First-principles data

We ran PBEsol on interstitial Cu at the Σ5 (210)[001] symmetric tilt grain boundary in diamond-cubic Si (defect charge 0, 1 atom per 0.99 nm² of GB plane) (remark: not checked against measurements) and found that its segregation energy from interstitial solution in bulk silicon to the energetically most favourable site (negative if bound) is -0.37 eV.